Computed values

Within HSE06 (relaxed in HSE06), interstitial O in amorphous InGaZnO₄ (cooling rate of 270 × 10¹² K/s) (at a site where it rests at charge 0 as a peroxide ion, with O bonded to In at 2.16 Å, In at 2.19 Å, Zn at 2.37 Å, and O bonded to Zn at 1.96 Å, Zn at 2.06 Å, Fermi level at the conduction band minimum, against ½O2) (remark: a learned potential made the glass; not checked against measurements, and a related check on crystals missed; one site in one model) is found to have a formation energy in charge state 0 of 0.74 eV and a formation energy in charge state -2 of -1.13 eV.
adsorbed H atom on H-precovered Mo(321), precoverage 7.8 × 10¹⁴ cm⁻² (in-plane cell area 1.67 nm²) was studied in rev-vdW-DF2, where its total net Bader charge summed over the adsorbate atoms equals -0.44 e, its adsorption-induced work function shift Δφ equals -0.01 eV and its top harmonic vibrational frequency of the adsorbed species equals 1298 cm⁻¹.
The band of the Si-H stretch of SiH bonded to Ge and two Si (one mode per cell) at the reacting site before the step SiH2Cl2(g) → SiH2Cl* + Cl* (at two bonded surface atoms (bare Ge and bare Ge)) on otherwise H-covered Si(110) (1.3 nm² cell) was studied in DFT (PBEsol) (remark: not checked against measurements), where its I_IR per cell (E ⊥ surface) equals 6.6 km/mol.
BCl₃/m-HfO₂(1̄11) (clean surface) (non-dissociative adsorption, θ = 0.76 nm⁻²) was studied in r2SCAN+rVV10, where its q_ads (Bader, net) equals 0.07 e and its adsorption-induced vacuum level shift equals 0.61 eV.